Computed values

Pt$_{5}$SSe$_{5}$Te$_{4}$ (P3m1), Sb$_{\mathrm{Se}}$ center (site 4 of 5), 1 in 15; HSE06+D3(BJ); near-Fermi-level density of states (DOS, window half-width ≈ 0.4 eV): 0.259 states/eV per atom
Ba2YOsO6 (Fm-3m); GGA-PBEsol (remark: not the ground state); near-Fermi-level density of states (DOS, window half-width ≈ 0.4 eV): 0.292 states/eV per atom; spin polarisation of the electronic states near the Fermi level: 30.09 %